We ran B1WC on rhombohedral AuGeP (R3m, #160) and found that its computed smallest direct gap is 2.023 eV. When TiAu4 (I4/m) (+1.6% biaxial strain in the (110) plane) is calculated with PBEsol, the ΔE vs. the undeformed cell is 5.478 meV per atom and the average in-plane normal stress (+ tensile, − compressive) is 3.189 GPa. We ran PBEsol on tetragonal Ga₄NPSbAs (I4̄, #82) and found that its conduction-band effective mass is 0.06 m_e. We ran HSE06 on tetragonal Ga₃PdIr₂ (P4/mmm, #123) (remark: without LO-TO splitting) and found that its highest Γ-point phonon frequency is 253 1/cm.